When orthorhombic Ta₂NbCo₆Ga₃ in Immm, orthorhombic is calculated with MACE-MPA-0 (machine-learned potential), the transverse speed of sound in a polycrystal is 2.300 km/s and the elastic Debye temperature is 328.7 K.
We ran DFT (PBEsol) on rhombohedral CsK₂Cu₃As₂ in R-3m, rhombohedral and found that its transverse speed of sound in a polycrystal is 1.803 km/s and its elastic Debye temperature is 204.1 K.
When monoclinic Ta₃AgAu₂ in C2/m, monoclinic is calculated with PET-OMat-S (machine-learned potential), the transverse speed of sound in a polycrystal is 2.012 km/s and the elastic Debye temperature is 258.7 K.
We ran MACE-MPA-0 (machine-learned potential) on Pd8Au2AlIn in P-1 and found that its transverse speed of sound in a polycrystal is 1.773 km/s and its elastic Debye temperature is 236.3 K.
When tetragonal Pd₄NiAu in P4/mmm, tetragonal is calculated with DFT (PBEsol), the transverse speed of sound in a polycrystal is 2.185 km/s and the elastic Debye temperature is 301.5 K.
We ran DFT (PBEsol) on monoclinic ordered CaHf₀.₅Zr₀.₅P₂ in P2/m, monoclinic and found that its transverse speed of sound in a polycrystal is 3.438 km/s and its elastic Debye temperature is 415.7 K.
When monoclinic CdAlGeN₃ in P2₁, monoclinic is calculated with DFT (PBEsol), the transverse speed of sound in a polycrystal is 3.880 km/s and the elastic Debye temperature is 561.1 K.
When orthorhombic PbLaAuSeTe₂ in Cmcm, orthorhombic is calculated with DFT (PBEsol), the transverse speed of sound in a polycrystal is 1.443 km/s and the elastic Debye temperature is 158.0 K.
When monoclinic K₂GeSeTe in P2₁/m, monoclinic is calculated with DFT (PBEsol), the transverse speed of sound in a polycrystal is 1.448 km/s and the elastic Debye temperature is 147.2 K.
We ran PET-OMAD-S (machine-learned potential) on tetragonal CaCdF₄ in P4/mmm, tetragonal and found that its transverse speed of sound in a polycrystal is 2.661 km/s and its elastic Debye temperature is 376.9 K.
We ran DFT (PBEsol) on La3YTe4F4 in P2/m and found that its transverse speed of sound in a polycrystal is 1.496 km/s and its elastic Debye temperature is 168.9 K.
We ran hybrid DFT (HSE06) on Zr3GeO8 in Pmmm and found that its transverse speed of sound in a polycrystal is 4.306 km/s and its elastic Debye temperature is 626.1 K.
When monoclinic BiScS₃ in P2₁/m, monoclinic is calculated with DFT (PBEsol), the transverse speed of sound in a polycrystal is 1.916 km/s and the elastic Debye temperature is 218.3 K.
We ran PET-OMAD-S (machine-learned potential) on monoclinic MgCd₂C₃N₆ in C2/m, monoclinic and found that its transverse speed of sound in a polycrystal is 2.452 km/s and its elastic Debye temperature is 357.2 K.
We ran MACE-MPA-0 (machine-learned potential) on monoclinic ordered Cs₀.₂₅Rb₀.₇₅PbBr₃ in Pm, monoclinic and found that its transverse speed of sound in a polycrystal is 0.987 km/s and its elastic Debye temperature is 97.05 K.
We ran PET-OMAD-S (machine-learned potential) on NaMg2InSe3S in Cm and found that its transverse speed of sound in a polycrystal is 1.784 km/s and its elastic Debye temperature is 199.4 K.